Simulation summary

crystal; symmetry; system; functional; remark; E_form [eV]
Ge2SSe; -; neutral vacancy on the Se sublattice in a sheet, 32-atom supercell, referenced to the pure elements; HSE; doubtful: it includes the strain energy of another functional's geometry; 2.07
Au2CuPd5; #55; neutral vacancy on the Pd sublattice (site 1 of 3), 32-atom supercell, referenced to the pure elements; r²SCAN; -; 1.22